DFT-LDA gives SnGe2Si2 [Imm2] a DOS near EF (about ±0.2 eV) of 0.032 states/eV per atom.
WC predicts that Lu2Rh3Ge [R-3m] has a DOS near EF (about ±0.2 eV) of 0.565 states/eV per atom.
BEEF-vdW predicts that AgInSn [R-3m] (on the lattice of AgAuSn) has a DOS near EF (about ±0.2 eV) of 0.421 states/eV per atom.
DFT (PBEsol) predicts that ZrCu4Al [F-43m] has a DOS near EF (about ±0.2 eV) of 0.607 states/eV per atom, a Voigt–Reuss–Hill shear modulus of 48.83 GPa, an aggregate Young's modulus Y (VRH) of 132.2 GPa, a second-order elastic constant C11 of 186.4 GPa, a second-order elastic constant C12 of 133.4 GPa and a second-order elastic constant C44 of 73.40 GPa.
vdW-DF3-opt1 predicts that α-iron disilicide (-1% uniaxial strain along [001]) has a DOS near EF (about ±0.2 eV) of 0.396 states/eV per atom, a mean magnitude of the group velocity on the Fermi surface of 2.228 10⁵ m/s, an E(ε) − E(0) of 1.647 meV/atom and a σ (uniaxial, tension positive) of -4.372 GPa.
r²SCAN+SOC gives Ca2AuAg [Fm-3m] a DOS near EF (about ±0.2 eV) of 0.643 states/eV per atom and a mean magnitude of the group velocity on the Fermi surface of 5.940 10⁵ m/s.
r2SCAN meta-GGA predicts that CaHfPt2Sn [I-4m2] (on the lattice of CaTiPt2Sn) has a DOS near EF (about ±0.2 eV) of 0.538 states/eV per atom.
rev-vdW-DF2 gives Lu3C2 [P-3m1] (on the lattice of Y3C2) a DOS near EF (about ±0.2 eV) of 0.405 states/eV per atom.
r2SCAN meta-GGA predicts that PdNiGa2 [P4/mmm] has a DOS near EF (about ±0.2 eV) of 0.395 states/eV per atom, a mean magnitude of the group velocity on the Fermi surface of 7.348 10⁵ m/s, a directionally averaged bare plasma frequency of 7.072 eV, a ħω_p,ab of 7.128 eV, a c-axis Drude plasma frequency of 6.960 eV and a direction-averaged ρλ of 8.183 10⁻¹⁶ Ω m².
r2SCAN meta-GGA predicts that Rh2PdZn3 [P4/mmm] (+1% biaxial strain in the (100) plane, other dimensions held) has a DOS near EF (about ±0.2 eV) of 0.376 states/eV per atom, an E(ε) − E(0) of 3.208 meV/atom and a mean in-plane stress (negative in compression) of 3.721 GPa.
r2SCAN meta-GGA gives Y2ZnAl [Fm-3m] a DOS near EF (about ±0.2 eV) of 0.555 states/eV per atom, a mean magnitude of the group velocity on the Fermi surface of 4.145 10⁵ m/s, a directionally averaged bare plasma frequency of 3.512 eV and a direction-averaged ρλ of 19.02 10⁻¹⁶ Ω m².
HSE06 hybrid DFT gives CoPdNi2 [R3m] (-1.2% biaxial strain in the (0001) plane) a DOS near EF (about ±0.2 eV) of 0.305 states/eV per atom, a DOS spin polarization near EF of -21.24 %, a highest spin moment of any atom of 2.224 Bohr magnetons, an E(ε) − E(0) of 0.477 meV/atom and a mean in-plane stress (negative in compression) of 1.403 GPa.
HSE06 hybrid DFT gives LaFe2Ge2 [I4/mmm] (+0.8% uniaxial strain along [100]) a DOS near EF (about ±0.2 eV) of 0.321 states/eV per atom, an E(ε) − E(0) of 0.780 meV/atom and a σ (uniaxial, tension positive) of 1.843 GPa.
AM05 predicts that Ba2AuSb [P4/mmm] (on the lattice of Sr2AuSb) has a DOS near EF (about ±0.2 eV) of 0.336 states/eV per atom and a mean magnitude of the group velocity on the Fermi surface of 5.105 10⁵ m/s.
HISS+SOC predicts that BaCa2Zn [P4/mmm] has a DOS near EF (about ±0.2 eV) of 0.852 states/eV per atom and a mean magnitude of the group velocity on the Fermi surface of 3.650 10⁵ m/s.
OFR2 gives SnPb2CGe2 [I-4m2] (+1.8% shear strain between [001] and [110]) a DOS near EF (about ±0.2 eV) of 0.260 states/eV per atom, an E(ε) − E(0) of 1.285 meV/atom and a τ_shear of 0.606 GPa.
DFT (PBEsol) predicts that WIr2 [Cmcm] (on the lattice of WNi2) has a DOS near EF (about ±0.2 eV) of 0.550 states/eV per atom, a directionally averaged bare plasma frequency of 5.732 eV and a direction-averaged ρλ of 8.647 10⁻¹⁶ Ω m².
optB86b-vdW gives Ru2RhNi [P2/m] (remark: doubtful: the average over energy may be far from the value at the Fermi level itself, and can even change the other way) a DOS near EF (about ±0.2 eV) of 1.372 states/eV per atom.
rev-vdW-DF2 predicts that RuRh2Pt [I-4m2] has a DOS near EF (about ±0.2 eV) of 1.231 states/eV per atom and a mean magnitude of the group velocity on the Fermi surface of 4.364 10⁵ m/s.
revTPSS predicts that Y2Ni2Te [P-6m2] has a DOS near EF (about ±0.2 eV) of 1.186 states/eV per atom.
DFT (PBEsol) gives dimanganese arsenide (Mn2As) [P4/nmm] a DOS near EF (about ±0.2 eV) of 0.614 states/eV per atom, a DOS spin polarization near EF of -27.31 % and a highest spin moment of any atom of 2.874 Bohr magnetons. Experimentally, it has an ordered moment of 3.7 μB (Cu2Sb (C38) type, for Mn, 298 K, A site, neutron diffraction).
DFT-LDA gives Al4ZnGa [P4/mmm] (on the lattice of Mg4ZnGa) a DOS near EF (about ±0.2 eV) of 0.462 states/eV per atom.
MS2 predicts that TaVSi2Sb2 [P4mm] has a DOS near EF (about ±0.2 eV) of 0.203 states/eV per atom.
DFT (PBEsol) predicts that TaMoCuPt [Pmmm] has a DOS near EF (about ±0.2 eV) of 0.932 states/eV per atom, a mean magnitude of the group velocity on the Fermi surface of 3.802 10⁵ m/s, a Voigt–Reuss–Hill shear modulus of 86.22 GPa, an aggregate Young's modulus Y (VRH) of 231.5 GPa, a directionally averaged bare plasma frequency of 5.709 eV and a direction-averaged ρλ of 7.313 10⁻¹⁶ Ω m².
AM05 predicts that PdAu3Zn4 [P4/mmm] has a DOS near EF (about ±0.2 eV) of 0.278 states/eV per atom.
WC gives Ir2PdGa3 [P4/mmm] a DOS near EF (about ±0.2 eV) of 0.260 states/eV per atom.
WC gives MgHfPtZn [F-43m] a DOS near EF (about ±0.2 eV) of 0.448 states/eV per atom and a mean magnitude of the group velocity on the Fermi surface of 4.328 10⁵ m/s.
BEEF-vdW predicts that AgCu8 [I4/mmm] (+1.6% biaxial strain in the (001) plane) (remark: doubtful: the k-mesh, or the interpolation on it, may be too coarse) has a DOS near EF (about ±0.2 eV) of 0.297 states/eV per atom.
DFT-LDA gives W3Si4 [I4/mmm] a DOS near EF (about ±0.2 eV) of 0.169 states/eV per atom.
r²SCAN+rVV10 predicts that Sr2Zn2In2GaPb3 [C2] has a DOS near EF (about ±0.2 eV) of 0.291 states/eV per atom.
BEEF-vdW gives Zr2Au4ZnAl [P-3m1] a DOS near EF (about ±0.2 eV) of 0.502 states/eV per atom.
r2SCAN meta-GGA predicts that BaLaPd2P2 [P-3m1] (at 6 GPa) has a DOS near EF (about ±0.2 eV) of 0.245 states/eV per atom.